DFT results

We ran HSE06 on Ni2RuW (P4/mmm) and found that its K0 is 294 GPa. When CLiTi2 (R3m) is calculated with PET-OMat-S (machine-learned potential) (remark: without LO-TO splitting), the highest phonon wavenumber at q = 0 (without LO–TO splitting) is 646 cm^-1. When Ga6MgZr (P4/mmm) is calculated with N12, the formation enthalpy is -0.37 eV/atom. When CSiTi2 (Pmc21) is calculated with PBEsol (remark: doubtful), the dimensionless electron–phonon coupling λel-ph is 0.135 and the electron mean free path at 300 K is 13.29 nm. When Ag2BrH6IP2 (Pm) is calculated with r2SCAN, the average P-site bond length (3 nearest neighbors) is 1.409 Å. When NiPt2Zr (P4/mmm) is calculated with r2SCAN, the lowest zone-center optical phonon frequency (negative if imaginary) is 100.2 cm^-1. When As2BaPd (Cmcm) is calculated with PBEsol, the lowest zone-center optical phonon frequency (negative if imaginary) is 68.19 cm^-1. We ran PBEsol on Lu2Pb2O7 (Fd-3m) and found that its volume per atom is 13.3 Å³/atom. We ran r2SCAN+SOC on Pb5Se2Te4Zn (P3m1) and found that its formation enthalpy is -0.34 eV/atom. We ran r2SCAN on CuNiGe3O8 (Cm) (-2.25% biaxial strain in the (100) plane) and found that its volume per atom is 10.0 Å³/atom. We ran r2SCAN on AuIn4Sb5 (I-4) and found that its volume per atom is 33.9 Å³/atom. When AlV (P21/m) is calculated with PBEsol+DMFT, the largest paramagnetic-state d-shell local moment at long times is 0.301 μ_B, the largest unscreened (instantaneous) d-shell local moment is 1.905 μ_B and the m*/m_band is 1.333. We ran HISS on Hf2TiN3 (I4/mmm) and found that its density of states within about 0.2 eV of the Fermi energy is 0.267 states/eV per atom. When LaPRu (P4/nmm) is calculated with GAM, the formation enthalpy is -0.85 eV/atom. When HfZr3W4N4 (I4mm) is calculated with PBEsol, the lowest zone-center optical phonon frequency (negative if imaginary) is 117.6 cm^-1. We ran LDA on AuPt (Pmmn) and found that its density of states within about 0.2 eV of the Fermi energy is 0.983 states/eV per atom, its mean magnitude of the group velocity on the Fermi surface is 3.717 10⁵ m/s and its E − E(CuPt-type) is 25.42 meV per atom. When HgPbS2 (P-4m2) is calculated with PBEsol, the volume per atom is 29.8 Å³/atom. When VRuRhPt (Pmmm) is calculated with LDA (remark: doubtful: it includes the strain energy of another functional's geometry), the formation enthalpy is -0.37 eV/atom. When NbO4Sr2 (I4/mmm) (uniaxial strain ε = -1% along [110]) is calculated with MACE-MPA-0 (machine-learned potential), the elastic strain energy is 0.519 meV per atom and the axial stress under uniaxial loading (tensile positive) is -1.106 GPa. We ran r2SCAN+D3(BJ) on Cd2Cl7Na3 (I4/mmm) and found that its electron effective mass m* is 0.48 m_0. We ran PET-OMAD-S (machine-learned potential) on Al5Ge3 (Cmmm) and found that its volume per atom is 16.9 Å³/atom. We ran rev-vdW-DF2 on Hf2S2Se4Ti (P3m1) (-4.5% (0001) biaxial strain, out-of-plane dimension fixed) and found that its density of states within about 0.2 eV of the Fermi energy is 0.193 states/eV per atom. When N3NbSiZr (P3m1) is calculated with MACE-MPA-0 (machine-learned potential), the shear modulus (VRH average) is 122.1 GPa, the Young's modulus (Voigt–Reuss–Hill average) is 319.6 GPa, the elastic constant C11 is 411.4 GPa, the elastic constant C12 is 214.3 GPa, the elastic constant C13 is 191.2 GPa and the elastic constant C33 is 503.2 GPa. We ran r2SCAN on ordered In0.75Al0.25Sb (P-43m) and found that its cell length a is 6.456 Å, its density is 5.299 g cm⁻³ and its ⟨dNN⟩ is 2.748 Å.